First-principles data

Q: What does r2SCAN+rVV10 give for one CH4 molecule in a-GeSe$_2$ (most stable site in a single supercell, center 3.43 Å from the nearest unperturbed host atom, shortest guest–host distance d(H–Se) = 2.87 Å, static) (remark: a learned potential made the glass)?
A: The 13th highest guest harmonic frequency in the frozen-host approximation is 110 cm⁻¹ and the 14th highest guest harmonic frequency in the frozen-host approximation is 90 cm⁻¹.